Calculated properties

Q: What does SevenNet-l3i5+D3(BJ) (machine-learned potential) give for fluorite-type SiO2 (Fm-3m)?
A: The total energy with respect to the P213 structure is 1143 meV/atom.